1. L12 NbRu3, Pt replacing Ru, 1 out of 24: DFT-PBEsol D(E) averaged from about 0.4 eV below to about 0.4 eV above EF 1.038 states/eV per atom
2. Ga2S2Te (I41md, no. 109), Se replacing Te, 1 out of 6: PBEsol+D3(BJ) (remark: doubtful: it includes the strain energy of another functional's geometry) substitution energy -0.32 eV